Pt2Si (diplatinum silicide) (space group I4/mmm, #139), under 7.5 GPa pressure
functional: PBEsol
electronic DOS in a window of about ±0.2 eV centered on the Fermi energy: 0.249 states/eV per atom
⟨v_F⟩: 10.36 10⁵ m/s
Hill-averaged shear modulus G_H: 75.01 GPa
VRH-averaged elastic modulus E: 205.8 GPa
second-order elastic constant C11: 358.7 GPa
second-order elastic constant C12: 251.0 GPa

Ti2CSn MAX phase (space group P63/mmc), +2% uniaxial strain along [0001]
functional: LDA
electronic DOS in a window of about ±0.2 eV centered on the Fermi energy: 0.473 states/eV per atom
E(ε) − E(0): 4.207 meV/atom
uniaxial stress (tension positive): 4.734 GPa

Ti2HfC3 (space group I4/mmm, #139)
functional: PBEsol
electronic DOS in a window of about ±0.2 eV centered on the Fermi energy: 0.141 states/eV per atom
Hill-averaged shear modulus G_H: 184.1 GPa
VRH-averaged elastic modulus E: 445.6 GPa
second-order elastic constant C11: 498.4 GPa
second-order elastic constant C12: 154.7 GPa
second-order elastic constant C13: 112.9 GPa

SiC (carborundum) (space group P-6m2, #187)
functional: GFN1-xTB (tight binding)
electronic DOS in a window of about ±0.2 eV centered on the Fermi energy: 0.404 states/eV per atom
⟨v_F⟩: 5.698 10⁵ m/s
relative energy vs. the sphalerite-type polymorph: 1372 meV/atom